Calculated properties

Calculations on an O atom (bonded to 3 In and 1 Ga; 2.61 Å from the defect) at an O vacancy holding one H (charge +1; as H on metal; the missing O was bonded to 1 In and 3 Zn; nearest metals Zn at 1.9 Å, Zn at 2.0 Å, In at 2.0 Å, Zn at 2.8 Å and Zn at 3.3 Å) in non-crystalline InGaZnO4 with LAK on r2SCAN geometries (remark: such values missed their lab check; a learned potential made the glass; includes a lasting rearrangement of the glass) yield a quadrupole coupling C_Q of ¹⁷O of -2.61 MHz.
With r²SCAN, we obtain for an O atom (bonded to 1 In and 2 Ga; 3.87 Å from the defect) at an O vacancy (charge +2; the missing O was bonded to 4 Ga; nearest metals Ga at 2.1 Å, Ga at 2.1 Å, Ga at 2.1 Å, Ga at 2.2 Å and Ga at 3.3 Å) in In-Ga-O in the amorphous phase (In:Ga at. ratio 1:2) (remark: such values missed their lab check; a learned potential made the glass) a quadrupole coupling C_Q of ¹⁷O of 5.33 MHz and a field-gradient asymmetry η of 0.29.
Calculations on an O atom (bonded to 3 Ga; 2.61 Å from the defect) at an O vacancy holding one H (charge -1; as H on metal; the missing O was bonded to 3 Ga; nearest metals Ga at 1.7 Å, Ga at 1.8 Å, Ga at 2.5 Å, Ga at 3.0 Å and Ga at 3.7 Å) in non-crystalline Ga2O3 with LAK on r2SCAN geometries (remark: such values missed their lab check; a learned potential made the glass; metals trap two of the electrons, and in HSE06 such forms are almost never as stable as charge +1; the sign means little, as η is near 1) yield a quadrupole coupling C_Q of ¹⁷O of 2.83 MHz.
With r²SCAN, we obtain for an O atom (bonded to 2 In and 2 Zn; 3.39 Å from the defect) at an O vacancy (charge 0; the missing O was bonded to 1 In, 2 Ga and 1 Zn; nearest metals Ga at 1.5 Å, In at 1.9 Å, Zn at 2.0 Å, Ga at 2.4 Å and In at 3.2 Å) in amorphous mixed oxide of indium, gallium and zinc in the atomic proportions 2:1:3 (remark: such values missed their lab check; a learned potential made the glass) a quadrupole coupling C_Q of ¹⁷O of -1.85 MHz and a field-gradient asymmetry η of 0.04.
Calculations on an O atom (bonded to 2 In and 1 Ga at 1.88 to 2.16 Å) in In-Ga-O in the amorphous phase (In:Ga at. ratio 2:1) (sample 1, generated by quenching, no defect introduced) with LAK on r2SCAN geometries (remark: such values missed their lab check; a learned potential made the glass) yield a quadrupole coupling C_Q of ¹⁷O of 4.93 MHz.
With HSE06 on r2SCAN geometries, we obtain for an O atom (bonded to 3 In and 1 Zn; 3.51 Å from the defect) at interstitial H (charge +1; as a hydroxyl; nearest metals In at 2.4 Å, In at 2.5 Å, In at 2.6 Å, Ga at 3.1 Å and In at 3.1 Å) in amorphous In-Ga-Zn oxide (In:Ga:Zn = 3:1:1) (remark: such values missed their lab check; a learned potential made the glass) a quadrupole coupling C_Q of ¹⁷O of 3.76 MHz.
With LAK on r2SCAN geometries, we obtain for an O atom (bonded to 2 In and 2 Ga; to 2 In and 1 Ga without the defect; 3.50 Å from the defect) at an O vacancy holding one H (charge -1; as H on metal; the missing O was bonded to 1 In, 1 Ga and 1 Zn; nearest metals Ga at 1.4 Å, In at 1.8 Å, Zn at 2.2 Å, In at 3.2 Å and Zn at 3.3 Å) in amorphous In-Ga-Zn oxide (In:Ga:Zn = 4:2:3) (remark: such values missed their lab check; a learned potential made the glass; it may ionize in a larger cell; metals trap two of the electrons, and in HSE06 such forms are almost never as stable as charge +1) a quadrupole coupling C_Q of ¹⁷O of 2.72 MHz.
With LAK on r2SCAN geometries, we obtain for an O atom (bonded to 1 Ga and 3 Zn; 3.40 Å from the defect) at interstitial H (charge +1; as a hydroxyl; nearest metals Zn at 2.4 Å, Zn at 2.4 Å, Zn at 2.5 Å, Zn at 2.7 Å and Zn at 2.8 Å) in amorphous mixed oxide of indium, gallium and zinc in the atomic proportions 1:1:4 (remark: such values missed their lab check; a learned potential made the glass) a quadrupole coupling C_Q of ¹⁷O of -3.77 MHz.